Computed values

compound	symmetry	case	method	remark	result
Th2Cu2Tl	Cmmm	(111) surface	DFT (r2SCAN)	-	surface energy γ 1.18 J/m2
Mg4AgIn7	No. 12	-	r²SCAN+rVV10	71% if the elements aren't told apart	relative area of the most exposed facet family in the Wulff construction 39 %
RaPbCl2F2(110) surface	No. 99	-	DFT (r2SCAN)	-	surface energy γ 0.35 J/m2
KAgBi2O4	C2/m	(20-1) surface	r²SCAN+rVV10	-	electron affinity χ from a semilocal functional 1.15 eV; VBM depth below vacuum (semi-local functional) 3.33 eV
Ti3Ta2C4	No. 164	-	DFT (r2SCAN)	-	ρ_calc 8.98 g/cm3; signed distance to the hull of all other phases (positive above) 10 meV atom⁻¹; crystal binding energy relative to isolated atoms 7.62 eV per atom; total DOS at the Fermi energy 0.19 per eV per atom
PrInO3 perovskite	-	-	the study of doping limits (r²SCAN, against HSE06's band edges)	-	n-type Fermi-level pinning position below the conduction band edge 0.21 eV; E_F − E_V at the p-type doping limit 0.69 eV; lower of the two doping limits, each measured into the gap from its band edge 0.21 eV
ScFe48Sn15	Fmm2	-	DFT (r2SCAN)	-	mean atomic volume 14.2 Å3/atom
Li3Cu8	P-1	(-211) surface	DFT (r2SCAN)	-	E_vac − E_F 4.18 eV
Cd3ZnTe4	No. 121	cadmium self-interstitial	the study of a defect (r²SCAN, against HSE06's band edges)	-	ΔH_f of the defect at E_F = E_VBM + E_g/2 in its most favorable growth limit 1.17 eV; formation energy of the interstitial with the Fermi level at midgap, referenced to the pure element 1.17 eV
PSe	No. 60	-	r²SCAN+D4	-	bulk modulus 20 GPa
Au2SbS2	C2/m	-	an optimally tuned hybrid with spin-orbit coupling	-	calculated bandgap 1.39 eV
Ni3AlO6	No. 164	-	r²SCANh	the magnetic order is undecided	magnetic moment 0.25 μ_B/atom
In3Se	No. 166	-	r²SCAN+rVV10	-	bulk modulus 42 GPa
ilmenite MgSnO3	-	-	HSE06 with spin-orbit coupling where it matters, over all directions	-	conduction-band effective mass 0.33 m_0
Pa	No. 139	-	DFT (r2SCAN)	-	magnetic moment 0.00 μ_B/atom
K2TcBr4Cl2	No. 139	-	r²SCAN+rVV10	-	magnetic moment 0.00 μ_B/atom